Calculated properties

Within PBEsol on HSE06 geometries, the (Sc_Ga–Va_Ga) defect complex in wurtzite gallium(III) nitride (charge 0, spin 3/2, about Cs symmetry, nucleus: Ga with 4 N at 1.93 to 1.94 Å, 1.94 Å from the atom with the most spin, mean of 2 alike) is found to have an e²qQ/h for ⁶⁹Ga of 6.38 MHz and a net spin within the atom's Voronoi cell of 0.002 electrons.